Simulation summary

Within ωB97M-V//ωB97X-D3(BJ), the gas-phase dissociative ionization e⁻ + SiMe(OH) → Si(OH)⁺ + CH3 + 2 e⁻ (remark: not checked against measurements) is found to have a thermochemical reaction threshold ΔE(0 K) of 9.65 eV.
Within r²SCAN+rVV10, an isolated slab with 5 metal-atom layers built from bulk P42/nmc HfO2 in the (101) orientation (indexed with a = 3.6 Å, b = 3.6 Å, c = 5.2 Å, coverage of 4 H2O per 45 Å² on each surface) (remark: the same calculation in HSE06 missed its lab check; it may have no barrier to the lower form; some molecules are loosely bound and turn easily; sensitive to the arrangement of H; only metastable; the k-mesh can miss a band edge) is found to have an ionization energy from the bulk VBM at the surface with the higher vacuum level of 6.49 eV and an ionisation potential from the bulk valence band maximum at the lower-vacuum-level face of 6.25 eV.
Within ωB97M-V//PBE0-D3(BJ), the gas-phase reaction YBr3 + NH3 → YBr2(NH2) + HBr (remark: not checked against measurements) is found to have a heat of reaction at 298 K (ΔH, negative if exothermic) of 108.4 kJ mol⁻¹, a Δ_rG (298 K, 1 bar) of 105 kJ mol⁻¹, a Δ_rG (500 K, 1 bar) of 102 kJ mol⁻¹ and a Δ_rG (700 K, 1 bar) of 98 kJ mol⁻¹.
gaseous MnCl3⁺ (sextet, rearranged, cation of: manganese trichloride) was studied in ωB97X-D3(BJ), where its Hirshfeld atomic charge of Mn equals 0.65 e, its minimum Hirshfeld charge on a single Cl atom equals -0.14 e, its maximum Cl partial atomic charge (Hirshfeld) equals 0.24 e, its Mn Hirshfeld spin population equals 4.71, its lowest Hirshfeld spin population among the chlorine atoms equals 0.05 and its highest Hirshfeld-partitioned spin population at a single Cl center equals 0.19.
An O vacancy (charge +1; the missing O was bonded to 3 In and 1 Zn; nearest metals In at 2.2 Å, In at 2.2 Å, Zn at 2.7 Å, In at 2.8 Å and Zn at 3.7 Å) in amorphous phase of In-Ga-Zn-O with 10:1:1 cation stoichiometry was studied in HSE06 on r²SCAN geometries (remark: not checked against measurements; a learned potential made the glass; this form is never the stable one in HSE06), where its rms width of the whole ESR spectrum from In, Ga and H hyperfine coupling equals 495.8 mT, its standard deviation of the complete electron paramagnetic resonance line shape from hyperfine coupling to all indium, gallium and hydrogen nuclei but the single largest contributor equals 34.2 mT and its unpaired-spin participation ratio relative to the cell size (about 180 atoms) equals 0.030.
An H atom (of a hydroxyl; nearest O at 0.973 and 2.17 Å; its O has In at 2.17 Å (which has 6 O), In at 2.17 Å (6 O)) at interstitial H (charge +1; as a hydroxyl; nearest metals In at 2.4 Å, In at 2.6 Å, Ga at 2.9 Å, Ga at 3.0 Å and Zn at 3.2 Å) in a-InGaZnO4 at a low density of 5.24 g/cm³ was studied in HSE06 on r²SCAN geometries (remark: such values missed their lab check, which had only other elements; a learned potential made the glass), where its ²H quadrupolar coupling constant (C_Q) equals 0.281 MHz and its η_Q equals 0.05.
Within scalar-relativistic CCSD(T), a free pair of neutral gallium and tantalum atoms (spin-polarized (unrestricted), lowest state found) (remark: less sure, as one determinant describes the pair poorly; unlike r2SCAN's) is found to have a number of unpaired electrons (n_α − n_β) at r = 1.8 Å of 0.00.
Within HSE06 on r²SCAN geometries, an O atom (bonded to 1 In, 1 Ga and 2 Zn; 3.76 Å from the defect) at interstitial H (charge -1; as H on metal; nearest metals Zn at 1.8 Å, In at 1.9 Å, Ga at 2.7 Å, In at 3.2 Å and Ga at 3.2 Å) in amorphous phase of In-Ga-Zn-O with 1:3:2 cation stoichiometry (remark: such values missed their lab check; a learned potential made the glass; usually not the lowest form at this charge) is found to have a C_Q (e²qQ/h) of ¹⁷O of -3.99 MHz.
Within B2GP-PLYP-D3(BJ)//ωB97X-D3(BJ), the gas-phase ion-pair dissociation e⁻ + ZrH2F2 → ZrH2F⁺ + F⁻ + e⁻ (remark: not checked against measurements) is found to have a thermochemical reaction threshold ΔE(0 K) of 11.10 eV.
The reaction Ru(dmbd)(CO)3 → Ru(dmbd)(CO)2* + CO (Ru(dmbd)(CO)3 = tricarbonyl(2,3-dimethylbutadiene)ruthenium) at a full inhibitor layer of acetic acid (bound by AcOH + OH* → C2H3O2* + H2O; 3.4 per nm²), less one molecule per cell, on amorphous SiO2 with 4.1 OH per nm² (1.45 nm² cell, gas at 10 Pa) was studied in transition-state theory on rev-vdW-DF2//r²SCAN+rVV10 (remark: not checked against measurements; one patch of a glass that a learned potential made; the slab has a lower form; with estimated vibrations), where its log10 of the forward rate constant from the adsorbed state (s⁻¹) at 250 °C equals -4.0.
an isolated pair of neutral He and Sc atoms (lowest electronic state found, relative to the separate atoms) was studied in scalar-relativistic Hartree-Fock (remark: not checked against measurements), where its pair potential V(r) at r = 0.6 Å equals 80.68 eV, its pair potential V(r) at r = 0.7 Å equals 52.59 eV, its pair potential V(r) at r = 0.8 Å equals 36.01 eV, its pair potential V(r) at r = 0.9 Å equals 25.02 eV, its pair potential V(r) at r = 1 Å equals 17.29 eV and its pair potential V(r) at r = 1.1 Å equals 11.82 eV.
Within PBE0-D3(BJ)/SMD//B3LYP-D4, HF2⁻-mediated Si–N bond breaking in the Si(OH)2F-NHSiH3 cluster model of silicon nitride in water (extra explicit waters: 3, etchant: 1 M, mechanism: associative) (remark: this method missed its lab check) is found to have a Gibbs free energy change from the separated reactants to the product complex at 25 °C of -31.4 kJ mol⁻¹.